Calculated properties

1. AgBiCuK4Sb [No. 8]: HSE06 (remark: doubtful: it includes the strain energy of another functional's geometry) mixing energy relative to K4Cu2SbBi and K4Ag2SbBi in the Amm2 structure 0.689 meV/atom